First-principles data

At the HSE level, Nb$_4$Ta$_3$Mo$_2$ [P$\bar{3}$m1] shows a bulk modulus of 209 GPa.